{"compound": "GaFe3O6", "space_group": "No. 146", "method": "SevenNet-0 (machine-learned potential)", "bulk modulus [GPa]": 151}